Formula & Symmetry & System & Method & Remark & Energy with respect to the ferromagnetically initialized state [meV per Ni atom] \\
\hline
Ni₃Pd & No. 44 & spin-paired calculation & r2SCAN & doubtful: it includes the strain energy of another functional's geometry & 133.3 \\
SnNi₃Pt₄ & No. 139 & antiferromagnetic order between adjacent (100) planes & optPBE-vdW & doubtful: it includes the strain energy of another functional's geometry & 14.78 \\
NiAg & Pmma & spins alternating (010) planes & r2SCAN & doubtful: it includes the strain energy of another functional's geometry & 23.89 \\
Ni₄Pt & No. 139 & spin-paired calculation & LDA (VWN) & doubtful: it includes the strain energy of another functional's geometry & 19.98 \\
Ni₄PdPt₂ & No. 160 & spin-paired calculation & HSEsol & doubtful: it includes the strain energy of another functional's geometry & 620.0 \\
HfTaNb2Ni4Si8 & I4mm & spins alternating (110) planes & r2SCAN & doubtful: it includes the strain energy of another functional's geometry & 31.49 \\
NiSbO₂ & No. 20 & antiferromagnetic order between adjacent (100) planes & LDA & doubtful: it includes the strain energy of another functional's geometry & 21.20 \\
AlNiLa₂O₆ & No. 148 & antiferromagnetic order between adjacent (101̄0) planes & HSE06 & doubtful: it includes the strain energy of another functional's geometry & -474.0 \\